Computed values

Within PBEsol, quasi-harmonic to first order, SmPaP2 in R-3m is found to have a direction-averaged linear CTE at 300 K from PBEsol of 7.2 10⁻⁶/K, an average αL (PBEsol, 300–1000 K) of 8.0 10⁻⁶/K, a thermodynamic Gruneisen parameter γth from PBEsol at T = 300 K of 1.37 and an αV BT (300 K, PBEsol) of 2.39 MPa/K.
Within r2SCAN, vacancy-ordered double perovskite rubidium hexabromotitanate(IV) is found to have a magnetic moment of 0.00 Bohr magnetons per atom.
Cd2Sn3S8 in R-3m was studied in r2SCAN+rVV10, where its computed band gap Eg equals 0.97 eV.
monoclinic NiBi6Br in C2/m, No. 12 (without spin polarization) was studied in r2SCAN+rVV10, where its volumetric mass density equals 9.10 g/cm³, its cohesive energy equals 2.80 eV atom⁻¹ and its DOS(EF) equals 0.274 per eV per atom.
Within r2SCAN+D4, GeSb3Te5I in R3m is found to have a formation energy with respect to competing phases of 7 meV/atom.
Within r2SCAN, orthorhombic KCuZrTe3 in Cmcm, No. 63 is found to have a magnetic moment of 0.00 Bohr magnetons per atom.
orthorhombic Tb2HgTl3 in Cmmm, No. 65 was studied in PBEsol, where its full-QHA αV/3 at 300 K (PBEsol) equals 21.7 10⁻⁶/K and its PBEsol share of the thermal expansion from γ > 0 modes offset by γ < 0 modes at 300 K equals 0.0 %.
monoclinic SrHgSeS in Cm, No. 8 (element: Sr) was studied in r2SCAN, harmonic, where its min. optical phonon freq. at Γ (DFT-r2SCAN, neg. if imag.) equals 51 cm^-1, its r2SCAN frequency of the highest-lying Γ phonon before the LO-TO correction equals 346 cm^-1, its lowest wavenumber of the cell-doubling phonons calculated with r2SCAN (negative if imaginary) equals 15 cm^-1, its r²SCAN minimum phonon frequency (negative if imaginary, otherwise set to 0) equals 0 cm^-1, its max. phonon freq. (r2SCAN) equals 374 cm^-1 and its average phonon frequency (r2SCAN) equals 129 cm^-1.
orthorhombic TlIn3Br4 in Pmm2, No. 25 was studied in HSE06, where its computed band gap Eg equals 1.59 eV.
CaRu2Ge2 in I4/mmm was studied in r2SCAN, where its volumetric mass density equals 7.13 g/cm³, its formation energy with respect to competing phases equals -78 meV/atom, its cohesive energy equals 5.05 eV atom⁻¹ and its DOS(EF) equals 0.38 per eV per atom.
Within DD-r2SCANH with spin-orbit coupling, Sr(SCN)2 in C2/c is found to have a computed band gap Eg of 6.37 eV.
Within r2SCAN, from the Fermi surface, orthorhombic Y3Os2Ge3 in Cmcm, No. 63 is found to have a mean plasma energy ħω_p of 2.09 eV.
Within r2SCAN, tetragonal barium disulfide in I4/mcm, No. 140 is found to have a formation energy per atom of -1.64 eV atom⁻¹.
orthorhombic RbKPdTe2 in Imm2, No. 44 was studied in r2SCAN+rVV10, where its frequency of the softest optical mode at the Brillouin-zone center equals 46 cm^-1 and its highest zone-centre vibrational frequency including the LO shift equals 203 cm^-1.
Within PBEsol with the coupling to phonons, cubic Li3In in Fm-3m, No. 225 is found to have a linear specific heat coefficient of 5.68 mJ/(mol K²).
orthorhombic WMoTe4 in Pmma, No. 51 was studied in r2SCAN+D4, where its magnetic moment equals 0.00 Bohr magnetons per atom.
orthorhombic Pd2HgPb2Bi in Fmm2, No. 42 was studied in r2SCAN, where its formation energy per atom equals -0.18 eV atom⁻¹.
Within r2SCAN, monoclinic Ca2MgGaN3 in Cm, No. 8 is found to have an ε_inf of 5.66, a frequency of the softest optical mode at the Brillouin-zone center of 96 cm^-1, a highest zone-centre vibrational frequency including the LO shift of 749 cm^-1 and an average frequency ω_avg of the polar lattice vibrations of 134 cm^-1.
LuNbC2 in R-3m was studied in PBEsol, at 300 K with vibrations, where its PBEsol volume at 300 K including vibrational effects equals 12.31 Å3/atom.
Within a learned potential, harmonic, on a structure that the potential relaxed and DFT didn't, CaLaPdH5 in I4mm (element: H) is found to have a wavenumber of the lowest-lying q = 0 optical phonon computed with an ML potential (negative for an unstable mode) of 94 cm^-1, a maximum phonon frequency at Γ from a machine-learned interatomic potential (no NAC) of 1243 cm^-1, a minimum phonon frequency over cell-doubling q-points with a machine-learned interatomic potential (negative values denote imaginary frequencies) of 54 cm^-1, a largest imaginary phonon frequency from a machine-learning potential (given as negative, 0 if none) of 0 cm^-1, a highest phonon frequency from a machine-learned interatomic potential of 1270 cm^-1 and a mean phonon frequency ⟨ω⟩ (MLIP) of 591 cm^-1.
monoclinic indium(III) bromide in C2/m, No. 12 was studied in perturbation theory for the dielectric response (r2SCAN), where its electronic dielectric constant used for the polaron calculation equals 3.81.
orthorhombic Mo2Be2Al in Fdd2, No. 43 was studied in a learned potential, on a structure that the potential relaxed and DFT didn't, where its V_MLIP (MLIP-relaxed geometry, not DFT-relaxed) equals 12.01 Å3/atom, its MLIP formation energy (MLIP-relaxed structure, no DFT relaxation) equals -0.147 eV atom⁻¹ and its machine-learned force field energy above the hull of competing phases (MLFF-optimised geometry, not optimised by DFT) equals 144 meV/atom.
tetragonal Ni3CuZn4 in I4/mmm, No. 139 was studied in r2SCAN, where its magnetic moment equals 0.00 Bohr magnetons per atom.
Within r2SCAN, triclinic niobium(IV) pyrophosphate in P-1, No. 2 is found to have a volumetric mass density of 2.80 g/cm³, a formation energy with respect to competing phases of 141 meV/atom and a cohesive energy of 5.67 eV atom⁻¹.